Calculated properties

Calculations on a complex of a chlorine-on-sulfur substitution and a nitrogen-on-sulfur substitution in 2H-WS<sub>2</sub> (2H polytype, at the measured lattice, charge 0, atom: Cl with 3 W at 2.52 Å, 1 N at 2.77 Å and 6 S at 3.16 to 3.17 Å, part of the defect) with HSE06 ΔSCF on r2SCAN geometries (remark: such values missed their lab check, which had only other elements) yield a Cl 2p core-level binding energy shift relative to substitutional Cl on the S site in charge state +1 of -1.04 eV. Calculations on a complex of a chlorine-on-oxygen substitution and an oxygen interstitial in baddeleyite (ZrO<sub>2</sub>) (charge +1, on the O site with 3 Zr at 2.05 to 2.16 Å, atom: Cl with 4 Zr at 2.45 to 2.93 Å and 10 O at 2.59 to 3.10 Å, part of the defect) with PBEsol ΔSCF on r2SCAN geometries (remark: such values missed their lab check, which had only other elements) yield a Cl 2p core-level binding energy shift relative to substitutional Cl on the O site in charge state +1 of -0.10 eV.